- a single S adatom on Al(100): r²SCAN+rVV10 nearest Al neighbor distance in the transition-state geometry of the most favorable hop 2.24 Å, adatom height at the transition state of the easiest hop, relative to the clean surface's outermost atom 1.68 Å, Hirshfeld spin moment (absolute value) of the diffusing adatom at the top of the lowest hopping barrier 0.00 Bohr magnetons